First-principles data

* hydroxyl-terminated alpha-Al$_2$O$_3$(1$\bar{1}$02) with 4.1 terminal and 4.1 bridging OH groups per square nanometer, Si atom (in C3H9Si; bonded to 3 C, and to O of the surface) of reacted SiMe3Cl (split into C3H9Si (on O) and Cl (on Al)), coverage 0.82 per nm²: r2SCAN ΔSCF on r2SCAN+rVV10 geometries (remark: its lab check passed, but had no case like this; other products may be lower) Si 2p3/2 BE (vs. E$_{vac}$ of the adsorbate-free surface, one-point calibration to experiment) 106.32 eV
* clean ($\bar{1}$11)-oriented monoclinic HfO$_2$ surface, Si atom (bonded to 3 H and Si) of intact adsorbed Si2H6, coverage 0.76 per nm²: r2SCAN ΔSCF on r2SCAN+rVV10 geometries (remark: its lab check passed, but had no case like this; at best metastable, as a reacted form is lower) Si 2p3/2 BE (vs. E$_{vac}$ of the adsorbate-free surface, one-point calibration to experiment) 104.87 eV